Computed values

polar orthorhombic (Pca21) HfO2 with Si on 3.12% of the cation sites and Ti on 3.12% of the cation sites (stress-free, one quasi-random Hf30SiTiO64 cell, uniform polarization reversal with oxygen crossing the cation planes, through Pbcm) was studied in r2SCAN+rVV10 (remark: this method missed its lab check; real films switch at far lower fields), where its intrinsic coercive field from the path's steepest slope (forward) equals 18.8 MV/cm and its intrinsic coercive field from the path's steepest slope (backward) equals 19.6 MV/cm. A complex of an O self-interstitial and a Hf-for-Ga substitution in β-gallium(III) oxide (C2/m, #12) (charge +1, Ga position with CN 6 and d(Ga–O) = 1.94–2.07 Å, plus O position with CN 3 and d(O–Ga) = 1.84–1.94 Å) was studied in DFT-r2SCAN (remark: such values missed their lab check), where its initial-state O 1s binding-energy shift from the perfect crystal (one atom 2.9 Å from the defect's centre, the lower in value of 2 sorts there) equals 0.29 eV, its initial-state O 1s binding-energy shift from the perfect crystal (one atom 2.9 Å from the defect's centre, the higher in value of 2 sorts there) equals 0.57 eV, its initial-state O 1s binding-energy shift from the perfect crystal (one atom 3.1 Å from the defect's centre) equals 0.42 eV, its initial-state O 1s binding-energy shift from the perfect crystal (one atom 3.7 Å from the defect's centre, the lower in value of 2 sorts there) equals 0.25 eV, its initial-state O 1s binding-energy shift from the perfect crystal (one atom 3.7 Å from the defect's centre, the higher in value of 2 sorts there) equals 0.39 eV and its initial-state O 1s binding-energy shift from the perfect crystal (one atom 4.8 Å from the defect's centre) equals 0.49 eV. Within rev-vdW-DF2, the elementary step HCN* → CH* + N* on N-covered Ir(111) with 3.9 preadsorbed N atoms per nm² (cell cross-section 1.03 nm^2) (remark: the barrier may be too high, as the path starts above the reactants' lowest state; the layer rearranges into a higher form than its reference, and a lower one may exist) is found to have a C-N distance in the transition state (breaking bond) of 1.75 Å, a magnitude of the transition state's imaginary frequency (rigid slab) of 471 cm-1, a net Bader charge on the adsorbate in the transition state of -0.77 e and a zero-point correction to the forward barrier of -0.05 eV. Within DFT-PBEsol, an As interstitial defect in wurtzite aluminum nitride (neutral charge state with 1 unpaired electron) is found to have an on-site force constant of As (softest direction) of 4.6 eV/Å², an on-site force constant of As (intermediate direction) of 23.6 eV/Å² and an on-site force constant of As (stiffest direction) of 34.6 eV/Å².